DFT results

We ran r²SCAN+rVV10 on a trigonal MgO<sub>2</sub>H<sub>2</sub>(0001)/trigonal SiO<sub>2</sub>(10-10) stack and found that its shortest interatomic distance across the interface is 1.44 Å.
When P63/mcm Ta5N6(10-12) on P-31m SrSb2O6(10-11) is calculated with r²SCAN+rVV10, the shortest interatomic distance across the interface is 1.96 Å and the dipole-induced potential shift at the interface is -0.808 eV.
We ran GGA-PBEsol on Ni<sub>3</sub>ZnAl<sub>6</sub> in No. 164 and found that its magnetization M is 0.0 μ_B/atom.
We ran r²SCAN+U on Na<sub>2</sub>FeAlO<sub>4</sub> in No. 7 and found that its magnetization M is 0.0 μ_B/atom.
When a rhombohedral BaTiF<sub>6</sub>(10-10)/orthorhombic YF<sub>3</sub>(101) stack is calculated with r²SCAN+rVV10, the ideal work of separation is 0.399 J/m2, the shortest interatomic distance across the interface is 2.47 Å and the dipole-induced potential shift at the interface is -0.476 eV.
When a cubic BaF<sub>2</sub>(110)/orthorhombic LaGaO<sub>3</sub>(001) stack is calculated with r²SCAN+rVV10, the ideal work of separation is 0.825 J/m2, the shortest interatomic distance across the interface is 1.99 Å and the dipole-induced potential shift at the interface is -2.24 eV.
When Na<sub>3</sub>Zn<sub>2</sub>Al<sub>3</sub>S<sub>8</sub> in No. 81 is calculated with r²SCAN, the cell volume per atom is 22 Å^3/atom.
When a two-layer Al<sub>2</sub>Te<sub>5</sub> slab is calculated with r²SCAN+rVV10, the k<sub>n</sub> is 35.1 GPa/nm, the shear stiffness K<sub>s</sub> is 14.5 GPa/nm and the vertical distance between the layers' facing surface atoms is 2.72 Å.
We ran r²SCAN+rVV10 with HSE06 band edges on spinel ZnRh<sub>2</sub>O<sub>4</sub>(100) covered by cubic NaBr(100) and found that its valence band offset E<sub>v</sub>(NaBr) − E<sub>v</sub>(ZnRh<sub>2</sub>O<sub>4</sub>) is -1.31 eV and its conduction band offset E<sub>c</sub>(NaBr) − E<sub>c</sub>(ZnRh<sub>2</sub>O<sub>4</sub>) is 1.09 eV.
When IrGe on InGaAs2(110) is calculated with r²SCAN with HSE06 band edges (remark: this method failed a lab check: a barrier's change between two contacts on one III–V crystal; this method failed a lab check: a barrier's change between two nitrides or other such compounds on Si or Ge), the E<sub>c</sub> − E<sub>F</sub> at the interface is -0.134 eV and the E<sub>F</sub> − E<sub>v</sub> at the interface is 0.653 eV.
When Ca2MgCdZr2Ti2O12 in P42 is calculated with r²SCAN, the magnetization M is 0.0 μ_B/atom.
As measured, WO3 (P21/c) has a bulk modulus of 27 GPa. We ran r²SCAN on α-tungsten(VI) oxide in No. 129 and found that its bulk modulus K is 165 GPa.